Calculated properties

We ran DFT-HSE06 on C on N's site next to Ge on Al's site in wurtzite AlN [P63mc] (charge +1, spin 1/2, about Cs symmetry) and found that its net spin on all the Al atoms is 0.11 electrons, its net spin on all the C atoms is 0.61 electrons, its net spin on all the Ge atoms is 0.00 electrons and its net spin on all the N atoms is 0.28 electrons.